compound  symmetry  system  method  formation energy with Fermi level in mid gap [eV]
CoP$_{3}$  Im$\bar{3}$  substitutional C impurity at the P site ($\mathrm{C_{P}}$), Δμ at the growth limit of lowest defect ΔH$_{f}$  r²SCAN with HSE06 band edges  2.34
Ca$_{5}$S$_{4}$Se  C2/m  substitutional Cl impurity at the S site ($\mathrm{Cl_{S}}$), 4i site at (0.4, 0, 0.1), under the growth conditions most favorable for the defect  r²SCAN with HSE06 band edges  -1.35